First-principles data

Task: estimate the r²SCAN+rVV10 result for La$_{8}$P$_{4}$S$_{3}$ in R-3m.
Answer: Wulff-shape surface energy Σγ_hkl A$_{hkl}$/ΣA_hkl 0.83 J/m2, area fraction of the dominant facet family in the Wulff shape 98 %, flatness of the equilibrium crystal shape 1.016, elongation of the equilibrium crystal shape 1, sphericity Ψ of the equilibrium particle shape 0.81 and formation energy E$_{f}$ of 5 nm NPs -1.765 eV atom⁻¹